Computed values

Task: estimate the r2SCAN+rVV10 result for a shorted capacitor of wurtzite Al0.67Sc0.33N (0001) between Ir-ended IrAl(001) electrodes (8 cation planes thick, ordered alloy with zigzag chains of the rarer cation, CsCl-type IrAl strained to fit the film, abrupt single-domain model, polarized from bottom to top, with one N moved from the film's outermost layer into the electrode at the bottom interface, one per 83 Å², neutral cell) (remark: not checked against measurements; the electrode is strained by up to 5.7%).
Answer: distance from the emptied site to the nearest Sc (after relaxation) 2.17 Å, distance from the emptied site to the nearest N (after relaxation) 2.92 Å, distance from the emptied site to the nearest Ir (after relaxation) 1.27 Å, distance from the emptied site to the nearest Al (after relaxation) 1.82 Å, distance from the moved N to the nearest Ir (after relaxation) 2.05 Å and distance from the moved N to the nearest Al (after relaxation) 1.96 Å